r2SCAN+rVV10 gives europium iridium arsenide (EuIr₂As₂) in P4/nmm, tetragonal a work of adhesion to sapphire(0001) by r2SCAN+rVV10 of 1.49 J/m².

r2SCAN+rVV10 predicts that BaCu2Ge in Pmmn has a work of adhesion to sapphire(0001) by r2SCAN+rVV10 of 1.67 J/m², an energy of the interface with sapphire(0001) by r2SCAN+rVV10 of 1.34 J/m² and a wetting ratio with sapphire(0001) by r2SCAN+rVV10 of 0.95.

r2SCAN+rVV10 predicts that yttrium copper germanide (YCu₂Ge₂) in I4/mmm, tetragonal has a work of adhesion to sapphire(0001) by r2SCAN+rVV10 of 1.30 J/m², an energy of the interface with sapphire(0001) by r2SCAN+rVV10 of 2.33 J/m² and a wetting ratio with sapphire(0001) by r2SCAN+rVV10 of 0.43.

r2SCAN+rVV10 gives WC-type vanadium nitride a work of adhesion to sapphire(0001) by r2SCAN+rVV10 of 1.84 J/m².